First-principles data

Crystal & Symmetry & System & Theory & Remark & Result \\
\hline
MoNbO$_4$ & #4 & (010) surface & r2SCAN meta-GGA & - & surface energy γ 1.35 J m-2 \\
V$_2$Zr$_2$C$_3$ & #12 & - & r2SCAN meta-GGA & - & net magnetic moment μ 0.00 Bohr magnetons per atom \\
BeZnF$_4$ & #63 & - & r2SCAN meta-GGA & - & net magnetic moment μ 0.00 Bohr magnetons per atom \\
GaZr$_2$Sc & #123 & - & r2SCAN meta-GGA & the magnetic order is undecided & largest site-resolved magnetic moment 0.25 μ_B; magnetisation μ$_{0M}$ 0.00 T; spin polarization ratio at the Fermi energy (absolute value) 0.00 %; lowest energy among non-FM spin configurations, referenced to FM -2 meV per magnetic atom \\